Calculated properties

| Formula | Space group | System | Method | Remark | Hf-177 isotropic HFCC [MHz] | Dipolar ¹⁷⁷Hf hyperfine coupling constant T (A∥ = a_iso + 2T) [MHz] |
|---|---|---|---|---|---|---|
| monoclinic HfO2 | P2_1/c | native hafnium interstitial, charge -1, spin 1/2, about C1 symmetry, nucleus: Hf with 6 O at 2.11 to 2.50 Å and 3 Hf at 2.61 to 2.84 Å, part of the defect and with the most spin | PBEsol on HSE06 geometries | hardly checked against measurements for such a metal; the orbital term is left out, and may be large; the isotropic part lacks core polarization | 83.5 | 25.5 |